First-principles data

crystal, space group, system, theory, remark, result
Ti2PtNiSi2 (titanium platinum nickel silicide), "R3m, No. 160", +2.4% strain applied along the [11-20] axis, r2SCAN, -, mean transverse strain -0.631 %
TeAsBr, "P3m1, No. 156", -, SCAN+rVV10, -, energy relative to the C2/m structure -23.15 meV/atom
Ag5Se2Cl, C2/m, "+2.4% biaxial strain in the (001) plane, other dimensions held", r2SCAN0, -, computed smallest direct gap 3.111 eV
FeO, P63mc, on the lattice of CoO, HSE06, doubtful, computed band gap 0.5 eV
Hf3SSeTe4, P3m1, "+1.6% biaxial strain in the (0001) plane, other dimensions held", HSE06+D3(BJ), -, computed band gap 0.0 eV
ScSiS3, "R-3, No. 148", -, CAM-B3LYP, -, computed smallest direct gap 5.048 eV
Ti3VC2P2, "P-3m1, No. 164", -, r2SCAN-L, -, density of states within about 0.4 eV of the Fermi level 0.452 states/eV per atom
Ni3Cu5 intermetallic, "P4mm, No. 99", -1% strain applied along the [110] axis, PET-OMat-S (machine-learned potential), -, volume 11 Å³ per atom
Rb2ZnGeSe4, "P4/nbm, No. 125", -, PBEsol, -, volume 27 Å³ per atom
YScCu2O4 (yttrium scandium copper oxide), "P-3m1, No. 164", (0001)-plane biaxial strain: -3.6%, TASK, doubtful, hole mass (harmonic mean over directions) 1.571 m_e
Ge3Si4C3, "Cm, No. 8", (100)-plane biaxial strain: +1.5%, HSE06, -, "density of states within about 0.2 eV of the Fermi level 0.069 states/eV per atom; energy relative to the unstrained cell 4.335 meV/atom; mean in-plane stress, positive in tension 2.983 GPa"
CrRu3, Pm-3m, -, BEEF-vdW, -, volume 13 Å³ per atom
Mo2TaVSe8 (molybdenum tantalum vanadium selenide), "Pmm2, No. 25", -, HSE12s, -, computed band gap 0.0 eV
MgPbP2 (magnesium lead phosphide), "I-42d, No. 122", +2.4% strain applied along the [001] axis, r2SCANh, -, computed smallest direct gap 1.165 eV; median energy of the optical transitions 3.752 eV
FePd6Mn intermetallic, "P4/mmm, No. 123", -, PBEsol+DMFT, -, largest lasting moment of a d shell in the paramagnet 4.088 μB; largest instantaneous moment of a d shell 4.170 μB
Mg2PbSe2Te, "Cmc21, No. 36", in the Mg2CdSe2Te lattice, LMBJ, -, mean electron effective mass 0.61 electron masses